MACE-MPA-0 (machine-learned potential) predicts that Hf5Pd (space group P4/mmm) has a lowest optical phonon at the zone centre (negative if imaginary) of 52.36 cm⁻¹. HSE06+BSE predicts that MgInAlO4 (space group R3m) (+2% uniaxial strain along [0001]) has a refractive index at 589 nm with excitons of 1.902.